Simulation summary

* SrCu3O4 in Pm-3n, substitutional indium impurity at the copper site, on 1 of 12 sublattice sites: BEEF-vdW substitution energy -1.3 eV
* BaCaAs2 in P-6m2, (11-20) surface, 9.5 Å film: HSE06 calculated band-gap energy 0.3 eV
* V6Mo2Mn in C2/m, (001) surface, 18.9 Å film: MS1 WF 3.5 eV
* TaMoS2Se2 in P3m1: TM mean density of states in a window of roughly ±0.4 eV centred on E_F 0.349 states/eV per atom
* BeCdSnSiP4 in I-4: MS2 electron effective mass m* 0.32 mₑ
* ScIn3S6 in P2_1/m: HSE06 calculated width of the largest electronic gap close to E_F 2.161 eV, calculated HOMO-LUMO energy gap ΔE_HL 2.161 eV
* ordered Ge2.5Si4.5C in Cm, substitutional gallium impurity at the silicon site (site 6 of 9), on 1 of 27 sublattice sites: optB88-vdW (remark: doubtful: it includes the strain energy of another functional's geometry) substitution energy 0.7 eV
* Ga6P3As2Sb in Cm: HSE06 calculated width of the largest electronic gap close to E_F 1.079 eV, calculated HOMO-LUMO energy gap ΔE_HL 1.079 eV